First-principles data

| Crystal | Symmetry | Case | Method | Remark | Mean distance from the Ti site to its 4 nearest neighbours [Å] |
|---|---|---|---|---|---|
| TiSi2O6 | C222 | at p = 3 GPa | DFT (PBEsol) | doubtful | 1.790 |
| TiC3O8 | C2 | - | DFT (PBEsol) | - | 1.870 |
| GeTi3O8 | C2 | - | DFT (PBE) | - | 1.813 |